Computed values

Formula  Symmetry  Theory  Result
TiGe2O6  C2  DFT-r2SCAN  calculated density 3.55 g cm⁻³; formation energy with respect to competing phases 82 meV per atom; cohesive energy of the solid 5.52 eV per atom
Ru3Ge4As3  R-3m  DFT-r2SCAN  calculated density 8.36 g cm⁻³; cohesive energy of the solid 4.50 eV per atom; N(EF) 0.094 per eV per atom